D019 Fe3Ga (space group P63/mmc) | PBEsol+DMFT | largest lasting moment of a d shell in the paramagnet: 1.466 μB | largest instantaneous moment of a d shell: 2.186 μB | mass enhancement of the quasiparticles: 3.742
CoRu2Al2 (space group Imm2) | PBEsol+DMFT | largest lasting moment of a d shell in the paramagnet: 0.251 μB | largest instantaneous moment of a d shell: 1.548 μB | mass enhancement of the quasiparticles: 1.321